Simulation summary

HSE06 predicts that the CaMg₂Y₃(110) surface (P4/mmm) (7.9 Å thick) has an electronic DOS in a window of about ±0.2 eV centered on the Fermi energy of 0.774 states/eV per atom.
rev-vdW-DF2 gives the ScMoB₂(010) surface (Amm2) (8.1 Å thick) an electronic DOS in a window of about ±0.2 eV centered on the Fermi energy of 0.665 states/eV per atom.
HISS gives the YIrGe(010) surface (Pnma) (4.3 Å thick) an electronic DOS in a window of about ±0.2 eV centered on the Fermi energy of 0.572 states/eV per atom.
LDA predicts that a 2D sheet of GeSeTe (P3m1) (1-layer-thick film) has an electronic DOS in a window of about ±0.2 eV centered on the Fermi energy of 0.591 states/eV per atom.
r2SCAN+SOC predicts that the (100) surface of SrPdSb (I41md) (4.5 Å film) (remark: doubtful) has an electronic DOS in a window of about ±0.2 eV centered on the Fermi energy of 0.517 states/eV per atom.
r2SCAN gives a slab cut parallel to the (111) plane of IrRh₃ (with a thickness of about 11 Å) an electronic DOS in a window of about ±0.2 eV centered on the Fermi energy of 1.402 states/eV per atom.
PBEsol predicts that the (11-20) surface of NiAgCu2 (R-3m) (7.9 Å film) has an electronic DOS in a window of about ±0.2 eV centered on the Fermi energy of 0.613 states/eV per atom, a spin polarization around the Fermi energy of -23.50 % and a maximum site-projected spin moment of 0.418 μ_B.
r2SCAN gives the Rh₈Pd(100) surface (I4/mmm) (8.0 Å thick) an electronic DOS in a window of about ±0.2 eV centered on the Fermi energy of 1.605 states/eV per atom.
r2SCAN predicts that a slab cut parallel to the (101̄0) plane of Sc₃Ir₂In₃ (approximately 13 Å thick, indexed in the ordered unit cell, with Hf on the outermost Sc sites) has an electronic DOS in a window of about ±0.2 eV centered on the Fermi energy of 0.673 states/eV per atom.
r2SCAN gives the (10-10) surface of Y4AuCu2Zn (R-3m) (4.3 Å film) an electronic DOS in a window of about ±0.2 eV centered on the Fermi energy of 1.124 states/eV per atom.
PBEsol gives the BaAu₂InSn(100) surface (I4̄m2) (9.3 Å thick) (remark: doubtful) an electronic DOS in a window of about ±0.2 eV centered on the Fermi energy of 0.484 states/eV per atom.
r2SCAN predicts that the Ca₄FeO₅(110) surface (I4/m) (10.4 Å thick) has an electronic DOS in a window of about ±0.2 eV centered on the Fermi energy of 0.146 states/eV per atom and a spin polarization around the Fermi energy of -56.19 %.
HSE06 predicts that the ZrTaW₂C₄(010) surface (P2₁/m) (6.2 Å thick) has an electronic DOS in a window of about ±0.2 eV centered on the Fermi energy of 0.223 states/eV per atom.
r2SCAN+rVV10 predicts that the Mg₄In₃Ga(110) surface (P4/mmm) (11.3 Å thick) (remark: doubtful) has an electronic DOS in a window of about ±0.2 eV centered on the Fermi energy of 0.492 states/eV per atom.
PBEsol gives the TaNb₂Mn₃(110) surface (P4/mmm) (6.4 Å thick) an electronic DOS in a window of about ±0.2 eV centered on the Fermi energy of 1.047 states/eV per atom, a spin polarization around the Fermi energy of -39.49 % and a maximum site-projected spin moment of 1.699 μ_B.
HSE06 gives a (100) film of Zr2Nb (about 8 Å thick) an electronic DOS in a window of about ±0.2 eV centered on the Fermi energy of 0.979 states/eV per atom.
r2SCAN predicts that the CaPtAuAl₂(100) surface (P4/nmm) (6.4 Å thick) (remark: doubtful) has an electronic DOS in a window of about ±0.2 eV centered on the Fermi energy of 0.357 states/eV per atom.
r2SCAN predicts that the (100) surface of SrRu2GeAs (I4mm) (6.3 Å film) has an electronic DOS in a window of about ±0.2 eV centered on the Fermi energy of 0.847 states/eV per atom.
PBEsol predicts that the Hf₅RhSb₂(101) surface (I4/mcm) (4.9 Å thick) has an electronic DOS in a window of about ±0.2 eV centered on the Fermi energy of 1.035 states/eV per atom.
PBEsol predicts that Cs2UBr6 (Fm-3m) (remark: doubtful) has an electronic DOS in a window of about ±0.2 eV centered on the Fermi energy of 1.115 states/eV per atom and a spin polarization around the Fermi energy of 100 %.
PBEsol predicts that the Ta₂Mo₂C₃(010) surface (C2/m) (6.2 Å thick) has an electronic DOS in a window of about ±0.2 eV centered on the Fermi energy of 0.689 states/eV per atom.
HSE06 predicts that a slab cut parallel to the (101̄1) plane of Fe₃SnGe (~8 Å thick, indexed on the ordered crystal's axes) has an electronic DOS in a window of about ±0.2 eV centered on the Fermi energy of 0.299 states/eV per atom, a spin polarization around the Fermi energy of 2.22 % and a maximum site-projected spin moment of 3.060 μ_B.
HISS gives the Ag₂Te₃(010) surface (Immm) (4.3 Å thick) an electronic DOS in a window of about ±0.2 eV centered on the Fermi energy of 0.250 states/eV per atom.
r2SCAN gives TaWMo₂ (Immm) an electronic DOS in a window of about ±0.2 eV centered on the Fermi energy of 0.388 states/eV per atom and a Fermi-surface average of v_F of 7.863 10⁵ m/s.
BLYP predicts that the Nb₂Co₂In(101) surface (P4/mbm) (7.0 Å thick) has an electronic DOS in a window of about ±0.2 eV centered on the Fermi energy of 1.021 states/eV per atom.
vdW-DF-cx predicts that RuFeIrSi (F4̄3m) has an electronic DOS in a window of about ±0.2 eV centered on the Fermi energy of 0.703 states/eV per atom, a Fermi-surface average of v_F of 2.611 10⁵ m/s, a spin polarization around the Fermi energy of -57.35 % and a maximum site-projected spin moment of 3.042 μ_B.
r2SCAN gives the CaPd₄In₂(100) surface (P4₂/mnm) (3.9 Å thick) (remark: doubtful) an electronic DOS in a window of about ±0.2 eV centered on the Fermi energy of 0.415 states/eV per atom.
TASK gives the BaBi₃(111) surface (Pm3̄m) (5.8 Å thick) (remark: doubtful) an electronic DOS in a window of about ±0.2 eV centered on the Fermi energy of 0.347 states/eV per atom.
HSE06 predicts that the InSnBi(100) surface (I4mm) (9.0 Å thick) (remark: doubtful) has an electronic DOS in a window of about ±0.2 eV centered on the Fermi energy of 0.451 states/eV per atom.
HSE06 predicts that Sc₅Co₄Cu (P4/mmm) has an electronic DOS in a window of about ±0.2 eV centered on the Fermi energy of 0.266 states/eV per atom.
BEEF-vdW gives the Ti₂TaNb₈(110) surface (C2/m) (8.6 Å thick) an electronic DOS in a window of about ±0.2 eV centered on the Fermi energy of 1.476 states/eV per atom.
HSE06 predicts that a slab cut parallel to the (100) plane of Pd₇Ni₅ (with a thickness of about 11 Å) has an electronic DOS in a window of about ±0.2 eV centered on the Fermi energy of 0.317 states/eV per atom, a spin polarization around the Fermi energy of -29.38 % and a maximum site-projected spin moment of 1.423 μ_B.